| formula | case | theory | remark | quadrupole coupling C_Q of ¹¹⁵In [MHz] |
|---|---|---|---|---|
| amorphous InGaZnO4 | In atom (bonded to 6 O; 2.96 Å from the defect) at an O vacancy holding two H (charge +2; as one H on metal and a hydroxyl; the missing O was bonded to 2 In, 1 Ga and 1 Zn; nearest metals In at 2.0 Å, Zn at 2.1 Å, Ga at 2.3 Å, In at 2.8 Å and Zn at 3.2 Å) | HSE06 on r2SCAN geometries | such values missed their lab check, which had only other elements; a learned potential made the glass | -151 |